Simulation summary

Within PET-OMAD-S (machine-learned potential), Ag2CuInSe4 (I-42m, no. 121) is found to have a formation enthalpy of -0.15 eV per atom. CaMg2S3 (Immm) was studied in PET-OMat-S (machine-learned potential), where its formation enthalpy equals -1.64 eV per atom.